Computed values

- monoclinic GeSn2Si3N8 (Pm): PBEsol (remark: doubtful: the cell and its end members may not have kept one structure) energy of mixing from GeSi5N8 and GeSn5N8 in the Pm structure 52.81 meV/atom
- monoclinic GeSnSi4N8 (Pm): PBE energy of mixing from GeSi5N8 and GeSn5N8 in the Pm structure 69.14 meV/atom